Mg on Zn's site next to a vacancy of Zn in wurtzite ZnO (space group P63mc) (charge -2, atom: Zn with 4 O at 1.88 to 2.05 Å, 3.2 Å from the defect) was studied in r²SCAN, where its ground-state q_Bader(Zn) equals 1.27 e and its Δq_Bader(Zn) relative to the pristine bulk equals 0.00 e.
Within r²SCAN on r²SCAN+rVV10 geometries, a surface Zn atom (bonded to 4 O; 0.8 Å below the adsorbate-free surface's top heavy atom) beside intact adsorbed MgCp2 on amorphous InGaZnO4 with 6.9 OH groups/nm² (surface coverage 0.86 nm⁻²) (remark: one small patch, and a learned potential made the glass; the surface is metastable, as it has a lower form; partly dissociated, with a bond stretched by over 18%; a bond of the surface opens) is found to have a Bader atomic charge q(Zn) in the electronic ground state of 1.31 e and a Bader charge on core-ionised Zn, counting the hole's positive charge of 1.91 e.
one Zn atom on a free-standing 1H-NbS2 monolayer with a top-bottom S vacancy pair at the closest possible separation (relaxed adsorption geometry) was studied in rev-vdW-DF2, where its net atomic charge of Zn from Bader analysis equals 0.20 e, its Hirshfeld magnetic moment of Zn equals 0.00 μ_B, its spin moment of the whole cell (N↑ − N↓) equals 0 μ_B and its closest Zn–Nb distance equals 2.82 angstrom.
Zn adatom on a free-standing 1T-PtSe2 monolayer containing a single top-layer Se vacancy (adsorption site on approach from below) was studied in r²SCAN+rVV10, where its net atomic charge of Zn from Bader analysis equals 0.77 e, its Hirshfeld magnetic moment of Zn equals 0.00 μ_B, its spin moment of the whole cell (N↑ − N↓) equals 0 μ_B, its closest Zn–Se distance equals 2.31 angstrom and its closest Zn–Pt distance equals 2.42 angstrom.
Interstitial hydrogen complexed with zinc incorporated on the tin sublattice (H_i–Zn_Sn) in rutile SnO2 (charge -1, atom: Zn with 6 O at 1.97 to 2.35 Å, part of the defect) was studied in r²SCAN, where its ground-state q_Bader(Zn) equals 1.41 e.
Within r²SCAN+rVV10, single Zn atom on freestanding single-vacancy (SV) graphene, one C atom removed (relaxed adsorption geometry) is found to have a net atomic charge of Zn from Bader analysis of 0.84 e, a Hirshfeld magnetic moment of Zn of 0.00 μ_B, a spin moment of the whole cell (N↑ − N↓) of 0 μ_B and a closest Zn–C distance of 1.86 angstrom.
Within r²SCAN on r²SCAN+rVV10 geometries, a Zn atom (bonded to 2 Cl, and to 2 O of the surface) of intact adsorbed ZnCl2 on α-cristobalite SiO2(101) with 4.9 single silanols per nm² (coverage 0.61 per nm²) is found to have a Bader atomic charge q(Zn) in the electronic ground state of 1.23 e, a Bader charge on core-ionised Zn, counting the hole's positive charge of 1.81 e and an adsorbate Bader electron gain in the core-hole state (overstates charge transfer) of 0.16.
Within r²SCAN, an Zn atom inserted into amorphous SiO2 (q = +1, ensemble mean over amorphous models, lowest-energy site in each) (remark: a learned potential made the glass) is found to have a net atomic charge of Zn from Bader analysis of 0.82 e and a spin moment of the whole cell (N↑ − N↓) of 1 μ_B.